Computed values

[r²SCAN] Ag3Zn6Al (P21/m): silver 4d occupation number per atom = 9.8, EF-referenced center of mass of the occupied Ag 4d partial DOS = -5.58 eV, zinc 3d occupation number per atom = 10, EF-referenced center of mass of the occupied Zn 3d partial DOS = -7.91 eV, aluminum 3p occupation number per atom = 3.1, EF-referenced center of mass of the occupied Al 3p partial DOS = -4.37 eV
[r²SCAN+U] BaCrAsO6 (P312): barium 5p occupation number per atom = 5.9, occupied Ba 5p band center relative to the valence band maximum = -10.41 eV, chromium 3d occupation number per atom = 3.9, occupied Cr 3d band center relative to the valence band maximum = -3.42 eV, arsenic 4s occupation number per atom = 0.6, occupied As 4s band center relative to the valence band maximum = -8.95 eV